Within DFT-r2SCAN, an O atom (bonded to 1 In and 2 Zn at 1.86 to 2.05 Å) in amorphous InGaZnO4 with a low mass density of 4.75 g cm⁻³ (pristine structure from quench run 1) (remark: such values missed their lab check; a learned potential made the glass) is found to have an oxygen-17 quadrupolar coupling C_Q of 4.23 MHz and an electric-field-gradient (EFG) asymmetry η of 0.89.
The reaction Zn-O-H* + HfCl4 → Zn-O-HfCl3* + HCl (next cycle's ligand exchange; following O-H* + ZnMe2 → O-ZnMe* + CH4 and then O-ZnMe* + H2O → O-Zn(OH)* + CH4; the grafted Zn is bonded to one O and one OH of the surface) on α-cristobalite SiO2(101) with single silanols (one OH per surface Si) at 4.9 per nm² (1.63 nm² surface cell) was studied in HSE06-D3(BJ)//r2SCAN+rVV10 (remark: not checked against measurements), where its ΔE_ads before reaction (negative if bound) equals -2.08 eV, its reaction energy after desorption of the gaseous product, relative to the separated reactants equals -0.43 eV, its E_rxn with the gaseous product still adsorbed, relative to the separated reactants equals -0.76 eV and its desorption energy of the volatile product equals 0.32 eV.
Within r2SCAN ΔSCF on r2SCAN+rVV10 geometries, an I atom (bonded to C, and to 3 Mo of the surface) of intact adsorbed EtI on bare Mo(110) (coverage 0.89 per nm²) (remark: its lab check passed, but had no case like this; at best metastable, as a reacted form is lower) is found to have an I 3d5/2 BE (vs. EF, one-point calibration to experiment) of 620.62 eV.
Li interstitial in a-La2O3 (in charge state +1, mean value across supercells) was studied in PBEsol on r2SCAN geometries (remark: not checked against measurements; a learned potential made the glass), where its migration barrier over 10 Å from the lowest-energy site equals 1.68 eV.
Within optB88-vdW//rev-vdW-DF2, HCO* dissociation to CH* + O* at the (111) surface of rhodium (remark: the same calculation in rev-vdW-DF2 missed its lab check) is found to have an intrinsic activation energy of the surface step, from the adsorbed reactant of 1.32 eV.
Within HSE06 on r2SCAN+rVV10 geometries, Ti-doped antipolar orthorhombic Pbca ZrO2 with 25% of the cation sites occupied by Ti (stress-free, Zr24Ti8O64 SQS supercell, one configuration) (remark: not checked against measurements) is found to have an E − E_Pca2_1 of 26.7 meV per formula unit.
Within transition-state theory on HSE06-D3(BJ)//r2SCAN+rVV10 with a ωB97M-V cluster correction, the etch step (*Si)(*SiH)2SiH + HF(g) + NH3(g) → (*Si)(*SiH)2SiF + H2(g) + NH3(g) (HF replacing H, with NH3 as the proton's relay) on (110)-oriented silicon in which every top surface atom carries one H atom (1.25 nm² surface cell) (remark: r2SCAN+rVV10 missed its lab check on barriers) is found to have a log10 of the rate constant in s⁻¹ for passage from the adsorbed state through the TS at 25 °C of -6.1, a log10 of the rate constant in s⁻¹ for passage from the adsorbed state through the TS at 250 °C of 1.1 and a log10 of the rate constant in s⁻¹ for passage from the adsorbed state through the TS at 600 °C of 4.9.
a free-standing (001) film of 6 cation layers cut from polar orthorhombic (Pca21) ZrO2 (polar axis c, with 2 × (OH⁻ added on the positive face and H⁺ added on the negative face) per 27 Å² cell, faces named by its polarization as cut) was studied in PBEsol on r2SCAN+rVV10 geometries (remark: not checked against measurements; the film left that phase as it relaxed, and what it became depends on the search), where its slab energy in excess of the bulk crystal and free H2O at 0 K, divided by the total area of both surfaces equals 0.211 J/m² and its E_form from bulk monoclinic P21/c and free molecular H2O at 0 K equals 110.8 meV per cation.
Within harmonic transition-state theory on RPBE//rev-vdW-DF2, the reaction Ru(PhEt)(chd)* + O* → Ru(cyclo[CH2CHCHCHCHCH])(PhEt)* + OH* on Ru(0001) precovered with 7.5 O per nm² (1.59 nm² cell, PhEt: ethylbenzene, chd: 1,3-cyclohexadiene) (remark: may be too fast, as any rise to the separated fragments isn't counted) is found to have a log10 of the forward rate constant in site⁻¹ s⁻¹ at 200 °C and unit coverages of 8.6, a log10 of the forward rate constant in site⁻¹ s⁻¹ at 300 °C and unit coverages of 9.4 and a log10 of the forward rate constant in site⁻¹ s⁻¹ at 400 °C and unit coverages of 10.0.
A self-supporting film (orientation (010), thickness 1.84 nm) of NiSi in No. 62 (11 atomic layers thick, top surface covered by an ordered hydrogen overlayer at 3.5 atoms nm⁻²) was studied in DFT-r2SCAN (remark: not checked against measurements), where its [E(slab + n H) − E(slab) − (n/2) E(H2)]/n without ZPE equals -0.53 eV.
Within RPBE, PH3 adsorbed on bare Ir(111) (coverage 0.98 per nm², intact) (remark: the same calculation in r2SCAN+rVV10 missed its lab check; at best metastable, as a reacted form is lower in r2SCAN+rVV10) is found to have an E_ads (negative for stable adsorption) of -1.28 eV.
Within DFT-PBEsol, the band of the rock of CH3 bonded to Si (the highest in wavenumber of 3 such; 3 modes per cell) at the reacting site after the step N-H* + SiMe3Cl → N-SiMe3* + HCl on β-Si3N4(0001) functionalized with NH2 at 6.0/nm² and NH at 6.0/nm² (cell area 1.5 nm²) (remark: not checked against measurements; the product may have lower forms) is found to have an out-of-plane IR intensity per cell of 23 km/mol.
gaseous Pd(hfac) (name: (hexafluoroacetylacetonato)palladium) was studied in ωB97X-D3(BJ), where its Hirshfeld charge on Pd equals 0.53 e, its Hirshfeld charge on the hexafluoroacetylacetonato ligand equals -0.53 e, its Hirshfeld spin population on the Pd atom equals 0.84 and its Hirshfeld spin population on the hexafluoroacetylacetonato ligand equals 0.16.
a free pair of neutral vanadium and selenium atoms (lowest-energy state found, zero impact parameter, as a function of c.m. collision energy) was studied in scalar-relativistic MP2 (remark: not checked against measurements; less sure, as one determinant describes the pair poorly), where its r_min at 30 eV equals 1.280 Å.
Al2Ca3Si2 in No. 71 (crystal structure from r²SCAN, cell edges a, b, c in order of increasing length) was studied in DFT-PBEsol, where its ρλ along the a axis at constant λ equals 22.1 ×10⁻¹⁶ Ω m², its ρ₀λ product along b (constant mean free path approximation) equals 31.2 ×10⁻¹⁶ Ω m², its product of bulk resistivity and electron mean free path for current along c, with constant mean free path equals 244 ×10⁻¹⁶ Ω m² and its resistivity times electron mean free path (same λ for all states, from the directional mean of the conductivity) equals 36.9 ×10⁻¹⁶ Ω m².
Within r2SCAN+rVV10, the reaction Hf(NMe2)4 → HfC8H24N4(H)* (in which the surface's O-H bond parts, with what it took from the surface in brackets; Hf(NMe2)4 = tetrakis(dimethylamido)hafnium) at a full inhibitor layer of bis(dimethylamino)dimethylsilane (bound by SiMe2(NMe2)2 + H* → SiC4H12N* + C2H7N; 1.7 per nm²), less one molecule per cell, on amorphous HfO2 with 6.7 OH per nm² (1.19 nm² cell) (remark: one patch of a glass that a learned potential made; other bonds change too) is found to have a Bader charge of the reacting O atom at the transition state of -1.34 e, a Bader charge of the reacting H atom at the transition state of 0.56 e and a Bader charge of the reacting N atom at the transition state of -1.24 e.
Within DD-RSH-CAM, an interstitial molybdenum atom (Mo_i) in ferroelectric LiO3Ta (remark: a lower state may be missing; the guest may have taken a host atom's site; this method missed its lab check on levels) is found to have a PL FWHM (300 K, electron capture, initial charge +5) of 0.78 eV.
Within r2SCAN+rVV10, the Au adatom on freestanding monolayer 2H-MoS2 under 2% biaxial tensile strain (remark: such values missed their lab check) is found to have a (1+/0) CTL above the VBM of 0.31 eV, a (1+/0) CTL below the CBM of 0.98 eV, a vacuum-referenced (+1/0) charge transition level of -5.71 eV, a (0/1-) CTL above the VBM of 1.64 eV, a (0/1-) CTL below the CBM of -0.35 eV and a vacuum-referenced (0/-1) charge transition level of -4.37 eV.
Within RPBE//rev-vdW-DF2, an adlayer of atomic N on Mo/N-terminated β-Mo2N(001) (surface cell area 1.08 nm²) (remark: not checked against measurements; the surface itself rearranges) is found to have a mean formation energy per adsorbate at 9.3 per nm², against N2(g) of -0.55 eV.
The reaction [C4H9O3P]H* + HfCl4 → [C4H9O3P]HfCl3* + HCl at a full inhibitor layer of butylphosphonic acid (bound by BuPO3H2 + OH* → PC4H10O3* + H2O; 5.4 per nm²) on a-Al2O3 slab with 7.2 surface OH per nm² (10 Pa gas pressure, 1.11 nm² cell) was studied in transition-state theory on HSE06-D3(BJ)//r2SCAN+rVV10 (remark: not checked against measurements; a product has no bond to the surface, and might desorb; from a constrained structure, not a true saddle; one patch of a glass that a learned potential made; other bonds change too; the reference layer relaxed to a lower form; the slab has a lower form; the top may be a constrained point on the way into the layer; with estimated vibrations), where its log10 of the net rate per site in s⁻¹ at 150 °C, ignoring competing reactions equals -4.7, its log10 of the net rate per site in s⁻¹ at 250 °C, ignoring competing reactions equals -3.9 and its log10 of the net rate per site in s⁻¹ at 350 °C, ignoring competing reactions equals -3.2.
the gas-phase dissociative electron attachment e⁻ + BMe2Et → BMe2 + C2H5⁻ was studied in r2SCAN-D4//ωB97X-D3(BJ) (remark: not checked against measurements), where its thermochemical onset at 0 K equals 4.32 eV.
the electron-induced heterolytic cleavage InHBr → InBr⁺ + H⁻ in the gas phase was studied in ωB97M-V//ωB97X-D3(BJ) (remark: not checked against measurements), where its thermochemical onset at 0 K equals 9.29 eV.
Within HSE06-D3(BJ)//r2SCAN+rVV10 with a ωB97M-V cluster correction, the etch step (*C)3SiH + HF(g) → (*C)3SiF + H2(g) (HF replacing H) on hydrogen-terminated 4H-SiC(0001) with one Si-H bond per top-layer Si atom (0.98 nm² surface cell) (remark: r2SCAN+rVV10 missed its lab check on barriers; on the hexagonally stacked one of this polytype's two terraces) is found to have an energy barrier from the adsorbed reactants to the transition state of 1.62 eV, a saddle-point energy relative to the separated-reactant asymptote of 1.53 eV and a backward barrier from the surface-bound products of 2.86 eV.
Within HSE06 (relaxed in HSE06), H_i in a-In-Zn-O (In:Zn = 2:1) (site mean) (remark: a learned potential made the glass; not checked against measurements; some of its traps are shallow in r2SCAN, and may ionise in a larger cell) is found to have an energy change from the hydride to a hydroxyl with two neighboring trapped electrons at charge -1 of -0.58 eV.